dissociation step N$_{2}$(a) → 2 N(a) over Ir(111) with an adlayer of 3.9 NH per nm², A = 1.03 nm²; r2SCAN+rVV10//rev-vdW-DF2 (remark: the same calculation in rev-vdW-DF2 missed its lab check on clean surfaces' barriers; the barrier may be far too high, as the path may not begin at the reactant's lowest pose; counts from the reactant's rearranged layer; the top may be too high, as its layer is in a higher form than the reactant's; the search may have missed a lower arrangement of the layer); energy of the transition state relative to the gas-phase reactant 2.32 eV; energy of the transition state less that on the clean surface, both relative to the gas 0.52 eV
gas-phase dissociative ionization e⁻ + Ta(SiMe3)F4 → Ta(SiMe3)F3 + F⁺ + 2 e⁻; ωB97M-V//ωB97X-D3(BJ) (remark: not checked against measurements); thermochemical threshold energy at 0 K 23.51 eV
NiSi (nickel monosilicide) (Pnma, orthorhombic), randomly placed C atoms on Si sites, defect-to-lattice-site ratio 3.1:100, corresponding to 6% of the silicon positions; r2SCAN on PBEsol geometries; density of states at the Fermi level 0.26 states/(eV atom)
SiO2 on Si(001) under 1.5% biaxial tension, Si atom (bonded to 2 O at 1.65 Å and 2 Si at 2.31 to 2.37 Å; 0.6 Å into the amorphous SiO2 from the interface) in a stack; r2SCAN ΔSCF on HSE06 geometries (remark: atoms' shifts narrowly missed their lab check; one small model of the interface; the frozen core made Si's shifts 12% too large in test molecules; includes this model's interface dipole); core-level Si 2p binding-energy shift (relative to the mean line inside the Si) 1.79 eV
Al(N,N'-dimethylacetamidinate)Cl$_{2}$ fragment on Al/Co-terminated CoAl(110), Me-amd: N,N'-dimethylacetamidinate; detailed balance with unit sticking on rev-vdW-DF2 (remark: this method missed its lab check on binding energies); log10 of the desorption rate constant in s⁻¹ (200 °C) -0.5; log10 of the desorption rate constant in s⁻¹ (300 °C) 3.2; log10 of the desorption rate constant in s⁻¹ (400 °C) 5.7
Ni at the Σ3 (112)[1-10] symmetric tilt grain boundary in bcc Mo, one solute atom per 0.73 nm²; RPBE (remark: only its sign in r2SCAN was checked against measurements); Rice-Wang change in the work of separation per solute atom (negative if embrittling) (solute at its most stable site on either fracture surface) -0.61 eV
fluorinated ($\bar{1}$11) facet of m-ZrO$_{2}$ carrying 18.0 F per square nanometre, ligand transfer F* + Hacac → acac* + HF, which hands acac to a top Zr atom (originally bonded to 5 F and 3 O), cell area 1.33 nm²; HSE06-D3(BJ)//r2SCAN+rVV10 (remark: r2SCAN+rVV10 missed its lab check on barriers; other bonds change too; the barrier may be largely the molecule's release from another site; the starting site has a lower form; the surface is metastable, as it has a lower form); reverse barrier (from the adsorbed products) 0.67 eV; overall barrier (largest rise from any state to a later one, desorption included) 1.07 eV
the aqueous cleavage of the Si-N bond of Si(NH2)3-NHSiH3 (a cluster model of silicon nitride) by F⁻, 3 further explicit waters, etchant at 1 mol/L, associative path; ωB97M-V/SMD//B3LYP-D4 (remark: this method missed its lab check); electronic energy of the reactant complex relative to the separated reactants -41.7 kJ/mol; electronic energy of the first transition state relative to the separated reactants (Si-F forms) -5.0 kJ/mol; electronic energy of the first intermediate relative to the separated reactants (adduct) -36.4 kJ/mol; electronic energy of the second transition state relative to the separated reactants (H transfer) 6.9 kJ/mol; electronic energy of the second intermediate relative to the separated reactants (adduct) -2.4 kJ/mol; electronic energy of the third transition state relative to the separated reactants (Si-N breaks) 12.7 kJ/mol
AsH$_{3}$ adsorbed on the fluorinated m-HfO$_{2}$($\bar{1}$11) surface with a surface F density of 18.3 nm⁻², non-dissociative adsorption, θ = 0.76 nm⁻²; r2SCAN+rVV10 (remark: not checked against measurements; the surface is metastable, as it has a lower form; a bond of the surface opens); adsorption energy (negative if bound) -0.53 eV
single gas-phase pair of neutral Ba and Au atoms, CM-frame energies, classical scattering off the repulsive wall of the lowest electronic state found; scalar-relativistic MP2 (remark: not checked against measurements); momentum-transfer cross section (at 100 eV) 5.85 Å²; momentum-transfer cross section (at 300 eV) 3.91 Å²; momentum-transfer cross section (at 1000 eV) 2.31 Å²; momentum-transfer cross section (at 3000 eV) 1.30 Å²
ZnTe (zinc telluride), substitutional H on the Te site; r2SCAN+rVV10; distance from the H atom to its nearest neighbour, Zn (charge +1) 1.77 Å; displacement of the H atom from the lattice site (charge +1) 1.03 Å; distance from the H atom to its nearest neighbour, Zn (charge -1) 1.63 Å; displacement of the H atom from the lattice site (charge -1) 1.37 Å; distance from the H atom to its nearest neighbour, Zn (charge -2) 1.61 Å; displacement of the H atom from the lattice site (charge -2) 1.50 Å
BPSG oxide with atomic ratios B/Si = 3/14 and P/Si = 2/14 (simulation cell Si$_{28}$B$_{6}$P$_{4}$O$_{75}$), reaction P-O + H2O → P-OH + H-O of one molecule with one P-O bond, single representative site, bond length 1.56 Å, bond angle 147° at the leaving O, nearest neighbors 4 O for the attacked P and 1 P and 1 Si for the leaving O; r2SCAN+rVV10 (remark: barely checked against measurements; the glass is a bond-switching model; other bonds change too; probably about 0.2 eV too low, to judge by coupled cluster on molecules; the highest of 2 saddles; the H passes by way of another atom; a higher saddle may lie on the way); transition-state energy (relative to the free gas and the empty glass) 1.05 eV
bare Cu(100), ordered monolayer of the alkyne C10H18 (R-C≡CH → RCC* + ½ H2, R = octyl), 3.94 molecules per nm², 1 per cell; r2SCAN+rVV10 on rev-vdW-DF2 geometries (remark: not checked against measurements); reaction energy per molecule (from the uncoated surface and the gas, negative if favourable) -2.05 eV; work function of the uncoated surface 4.69 eV
Mn-doped Σ5 (001) twist grain boundary of fcc Rh, replacing Rh, 1.38 solute atoms per nm²; DFT-r2SCAN; shortest Mn-Rh distance 2.74 Å; Bader charge of the Mn solute 0.92 e; expansion normal to the boundary, relative to the clean one 0.01 Å; magnetic moment of the Mn solute 3.96 μB
zinc-blende GaAs (F-43m), interstitial W, with the pure elements as reservoirs; r2SCAN with HSE06 band edges (remark: a lower state may be missing; not checked against measurements); formation energy with Fermi level in mid gap 5.01 eV; most stable charge with Fermi level in mid gap 1 e
added Co atom in a-InGaZnO$_{4}$, in charge state +2, mean value across supercells; HSE06 on r2SCAN geometries (remark: not checked against measurements; a learned potential made the glass; an electronic state is unsure); barrier to migrate 10 Å from its lowest site 2.23 eV